Computed values

cubic La12Ni6Zn [Im-3] by r²SCAN => B_0 38 GPa
tetragonal RhPd3 [I4/mmm] by r²SCAN => B_0 197 GPa
orthorhombic Y2InSn3 [Cmmm] by r²SCAN => average volume per atom 25.9 Å³/atom
A15 Ta3Au(210) surface by r²SCAN => surface energy σ 2.58 J/m2
Bi2MgSnO6 [P21/c], (100) surface by r²SCAN => surface energy σ 0.94 J/m2
tetragonal RuPt8 [I4/mmm] by r²SCAN => average volume per atom 15.3 Å³/atom
monoclinic ordered PbCu2Hg0.6Zn0.4S4 [C2] by r²SCAN => B_0 67 GPa
monoclinic CoGe(510) surface, no spin by r²SCAN => surface energy σ 1.70 J/m2
realgar (As4S4) by an optimally tuned hybrid with spin-orbit coupling => computed bandgap energy 2.61 eV; vs expt.: optical gap = 2.4 eV (realgar, photoconductivity)
orthorhombic MgRuSn2 [Cmcm], neutral Va(Sn) defect, Sn-rich by r²SCAN => energy of formation 1.44 eV
rhombohedral La3BiO6 [R-3] by HSE => ΔE_f -2.90 eV atom⁻¹
rhombohedral Bi2InSe4 [R-3m] by r²SCAN+rVV10 => average volume per atom 27.7 Å³/atom
tetragonal Rh2Si(211) surface [I4/mcm] by r²SCAN => surface energy σ 1.94 J/m2
cubic ordered In0.75Al0.25P [P-43m], F(i) defect by r²SCAN, against HSE06's band edges => donor transition level below the conduction band minimum 1.64 eV, acceptor transition level relative to the valence band maximum 0.36 eV, min(E_T − E_V, E_C − E_T) for the deepest defect level 0.36 eV
tetragonal Cu5Ga9Se16(113) surface [P-4m2] by r²SCAN => surface energy σ 0.46 J/m2
rhombohedral CeB2C [R-3m] by r²SCAN => B_0 156 GPa
MgZr2Ga2 [P4/mbm], (310) surface by the study of adsorption in HSE06 (starting from r²SCAN's structures) => hybrid-DFT (HSE06) adsorption energy for *H -1.36 eV, hybrid-DFT (HSE06) adsorption energy for *N -2.97 eV, E_ads(H) − E_ads(N) (HSE06) 1.61 eV
cubic LiSiB(311) surface [F-43m] by r²SCAN+rVV10 (remark: may be polar) => surface energy σ 2.19 J/m2
triclinic TiZn16Ge15As8P24 [P1], wavelength: 850, thickness: 1000, diameter: 30, bias: 2, gap: own, bands: semilocal by r²SCANh, with r²SCAN's spin-orbit correction => computed bandgap of the photodiode absorber 1.37 eV
hexagonal Zr2SiN [P63/mmc], neutral Va(N) defect, N-rich by r²SCAN => energy of formation 3.97 eV
rhombohedral LaYO2 [R-3m] by r²SCAN => mass per unit volume 5.13 g/cm³, decomposition energy ΔE_d (compound minus competing phases) 132 meV/atom, Fermi-level density of states 0.15 per eV per atom
orthorhombic BiGe4Te5 [Immm], neutral Va(Bi) defect, Bi-rich by r²SCAN+rVV10 => energy of formation -1.42 eV
hexagonal LiYGe [P-62m] by r²SCAN+rVV10 => shear modulus G 52 GPa, tensile modulus 124 GPa
trigonal BaPb2Br6 [P-31m] by HSE => computed E_g (direct) 4.07 eV